Calculated properties

At the HSE06 on r2SCAN geometries level, an In atom (bonded to 6 O; 3.82 Å from the defect) (the higher in coupling of 2 such) at an O vacancy (charge 0; the missing O was bonded to 3 In; nearest metals In at 2.3 Å, In at 2.3 Å, In at 2.4 Å, In at 2.8 Å and In at 3.2 Å) in amorphous indium-zinc oxide (5:1 In:Zn) (remark: such values missed their lab check, which had only other elements; a learned potential made the glass; the sign means little, as η is near 1) shows a C_Q (e²qQ/h) of ¹¹⁵In of -174 MHz.

According to r2SCAN on HSE06 geometries, a substitutional bismuth impurity at the silicon site in quartz (silicon dioxide) (space group P3₂21) (charge 0, spin 1/2, about C1 symmetry, nucleus: Si with 4 O at 1.60 to 1.62 Å, 4.27 Å from the atom with the most spin) (remark: the isotropic part lacks core polarization) has an isotropic part of the ²⁹Si hyperfine tensor of -12.2 MHz and a ²⁹Si anisotropic HFCC A_aniso (A∥ = A_iso + 2A_aniso) of -1.34 MHz.

At the ωB97M-V/SMD//B3LYP-D4 with 12 explicit outer waters and a learned potential's vibrations level, the aqueous conversion of [Ti(HPO4)2(OH)2(H2O)]²⁻ (octahedral, singlet, ligand bound by 3 phosphoryl O, protonated at phosphoryl O ×2) to [Ti(HPO4)2(OH)2]²⁻ (octahedral, singlet, ligand bound by 4 phosphoryl O, protonated at phosphoryl O ×2) (balanced by liquid water; ligand, in any protonation state: phosphate) (remark: not checked against measurements; unsure by about 10 kJ/mol) shows a ΔG°(25 °C) of 31.0 kJ/mol.

At the DFT-r2SCAN level, a free-standing (0001) slab, 1.9 nm thick, of hexagonal vanadium disilicide (space group P6₂22) (thickness of 9 atomic planes) (remark: magnetic here, unlike the bulk, perhaps spuriously) shows a geometry-optimised interlayer separation (layers 1 and 2 from the top) of 2.125 Å, a geometry-optimised interlayer separation (layers 2 and 3 from the top) of 2.113 Å and a geometry-optimised interlayer separation (layers 3 and 4 from the top) of 2.112 Å.